Computed values

Q: What does PBE+D3(BJ) give for As2HLiO6 (space group R32) (remark: doubtful)?
A: The mean distance from the As site to its 3 nearest neighbours is 1.824 Å.

Task: estimate the DFT-PBEsol result for AsLiO3 (space group R-3c) (remark: doubtful).
Answer: mean distance from the As site to its 3 nearest neighbours 1.666 Å

Task: estimate the DFT-PBEsol result for As4Cl2CrH12I (space group C2/m).
Answer: mean distance from the As site to its 3 nearest neighbours 1.532 Å

Task: estimate the DFT-r2SCAN result for As2GeOSi (space group P21).
Answer: mean distance from the As site to its 3 nearest neighbours 2.408 Å